When Ca<sub>2</sub>AlSi<sub>3</sub> [Imm2] is calculated with PET-OMat-S (machine-learned potential), the atomic volume is 21.4 Å³/atom.